Calculated properties

Heusler TaCo2Al, Ru on the Co site (Ru_Co), sublattice concentration 1/16
functional: r²SCAN
lattice constant a: 5.940 Å
mean distance from the doped site to its 8 nearest neighbours: 2.606 Å
change in volume per atom: 0.977 %